Calculated properties

zinc(II) oxide, defect pair of substitutional tin on the zinc site and a vacant zinc site, charge +2, spin 1, about Cs symmetry, nucleus: O with 3 Zn at 2.00 to 2.02 Å, with the most spin, mean of 2 alike | PBEsol on HSE06 geometries | a_iso(¹⁷O) -8.67 MHz | ¹⁷O dipolar hyperfine coupling T (A∥ = a_iso + 2T) -28.6 MHz | ¹⁷O C_Q -3.15 MHz | integrated spin magnetization in the atom's Voronoi volume 0.434 electrons
baddeleyite (zirconium oxide), defect pair of substitutional nitrogen on the oxygen site and a vacant oxygen site, charge 0, spin 1/2, on the O site with 4 Zr at a mean 2.21 Å and the O site with 3 Zr at a mean 2.09 Å, about C1 symmetry, nucleus: O with 4 Zr at 2.17 to 2.29 Å, 6.12 Å from the atom with the most spin | r2SCAN on HSE06 geometries (remark: in a test radical the isotropic part was over 25% off the all-electron value) | a_iso(¹⁷O) -9.82 MHz | ¹⁷O dipolar hyperfine coupling T (A∥ = a_iso + 2T) -1.08 MHz
α-aluminium oxide, defect pair of substitutional germanium on the aluminum site and hydrogen at an interstitial site, charge +1, spin 1/2, about C1 symmetry, nucleus: O with 3 Al at 1.84 to 1.96 Å and 1 Ge at 1.94 Å, 1.94 Å from the atom with the most spin | HSE (remark: this charge is never the stable one) | a_iso(¹⁷O) -144 MHz | ¹⁷O dipolar hyperfine coupling T (A∥ = a_iso + 2T) -20.6 MHz | ¹⁷O C_Q 2.94 MHz | asymmetry parameter of the electric-field-gradient (EFG) tensor 0.78 | integrated spin magnetization in the atom's Voronoi volume 0.124 electrons | s-orbital spin population in the atom's PAW sphere 0.016 electrons
α-quartz SiO2 [P3221], B on Si's site next to B on Si's site, charge -1, spin 1/2, about C1 symmetry, nucleus: O with 1 B at 1.43 Å and 1 Si at 1.59 Å, 2.4 Å from the atom with the most spin | HSE | a_iso(¹⁷O) -4.31 MHz | ¹⁷O dipolar hyperfine coupling T (A∥ = a_iso + 2T) -5.87 MHz | ¹⁷O C_Q -6.43 MHz | asymmetry parameter of the electric-field-gradient (EFG) tensor 0.21 | integrated spin magnetization in the atom's Voronoi volume 0.030 electrons | s-orbital spin population in the atom's PAW sphere 0.001 electrons
monoclinic HfO2 [P21/c], In on Hf's site, charge +1, spin 1, about C1 symmetry, nucleus: O with 2 Hf at 2.14 to 2.29 Å and 1 In at 2.21 Å, with the most spin | PBEsol on HSE06 geometries (remark: a lower, rearranged state exists) | a_iso(¹⁷O) -10.1 MHz | ¹⁷O dipolar hyperfine coupling T (A∥ = a_iso + 2T) -33.1 MHz | ¹⁷O C_Q -6.23 MHz | integrated spin magnetization in the atom's Voronoi volume 0.512 electrons
α-quartz germanium oxide, substitutional nitrogen on the oxygen site, charge 0, spin 1/2, about C1 symmetry, nucleus: O with 2 Ge at 1.74 to 1.75 Å, 2.89 Å from the atom with the most spin | HSE | a_iso(¹⁷O) -5.83 MHz | ¹⁷O dipolar hyperfine coupling T (A∥ = a_iso + 2T) -3.90 MHz | ¹⁷O C_Q -7.52 MHz | asymmetry parameter of the electric-field-gradient (EFG) tensor 0.54 | integrated spin magnetization in the atom's Voronoi volume 0.020 electrons | s-orbital spin population in the atom's PAW sphere 0.001 electrons